alpha-yttrium dicarbide, +1.8% shear deformation between [100] and [001]; DFT (r2SCAN); mean nearest-neighbour distance 1.677 Å; distance from yttrium to the closest atom in its first coordination shell 2.446 Å; first-shell Y bond distance (max.) 2.689 Å
rock-salt SrO (Fm-3m), +1% biaxial strain in the (110) plane; TASK (remark: doubtful); electron effective mass 0.54 m_e; vs experiment: unstrained SrO (Fm-3m): electron mass 0.77 m_e (polaron, Hall mobility)